Within r2SCAN meta-GGA, TaVCo intermetallic (Ima2) is found to have a mean distance from V to its 15 nearest neighbours of 2.874 Å.